First-principles data

Q: What does HSE06 on r2SCAN geometries give for an O atom (bonded to 2 In and 2 Zn at 2.02 to 2.23 Å) in amorphous phase of In-Ga-Zn-O with 3:1:2 cation stoichiometry (non-defective cell, melt-quench realization 2) (remark: such values missed their lab check; a learned potential made the glass)?
A: The ¹⁷O quadrupolar coupling constant C_Q is 4.20 MHz.

Q: What does PBE0-D3(BJ)//ωB97X-D3(BJ) give for the gas-phase ion-pair formation e⁻ + GeBrI → GeI⁺ + Br⁻ + e⁻ (remark: not checked against measurements)?
A: The 0 K thermochemical limit for the reaction is 7.38 eV.